Calculated properties

(100) BiSi₂NbO₈ surface (I4̄m2, #119), 10.3 Å thick layer | DFT (PBE) | mean distance to the nearest neighbour: 1.735 Å | distance between the film's outermost nuclei: 9.209 Å | shortest distance between two atoms: 1.605 Å
(112̄0) In₂PBi surface (R3m, #160), 6.6 Å thick layer | DFT (PBEsol) | mean distance to the nearest neighbour: 2.634 Å | distance between the film's outermost nuclei: 5.341 Å | shortest distance between two atoms: 2.524 Å
(001) TiGeSi surface (C2/c, #15), 6.5 Å thick layer | DFT (PBE) | mean distance to the nearest neighbour: 2.585 Å | distance between the film's outermost nuclei: 4.738 Å | shortest distance between two atoms: 2.481 Å
(0001) ilmenite CoTiO₃ surface, 18.4 Å thick layer | DFT (PBEsol) | mean distance to the nearest neighbour: 1.892 Å | distance between the film's outermost nuclei: 16.70 Å | shortest distance between two atoms: 1.824 Å